Pd2AgAu (Fm-3m, no. 225) by DFT-r2SCAN (remark: doubtful) -> mean density of states in a window of roughly ±0.2 eV centred on EF 0.419 states/eV per atom, average band velocity magnitude at EF 3.551 10⁵ m/s
BaSrRuO4 (I4mm), -1% biaxial strain in the (001) plane by DFT-PBE -> mean density of states in a window of roughly ±0.2 eV centred on EF 0.531 states/eV per atom, strain energy 2.497 meV/atom, mean in-plane stress σ∥ (positive = tensile) -2.962 GPa